First-principles data

We ran a collision-limit estimate on ωB97M(2)//PBE0-D3(BJ) on the gas-phase reaction Ba(NEtMe)2 → Ba(NEtMe) + NEtMe (remark: not checked against measurements) and found that its log10 of an upper bound on the high-pressure rate constant in s⁻¹ at 200 °C is -8.8, its log10 of an upper bound on the high-pressure rate constant in s⁻¹ at 300 °C is -3.9 and its log10 of an upper bound on the high-pressure rate constant in s⁻¹ at 400 °C is -0.4.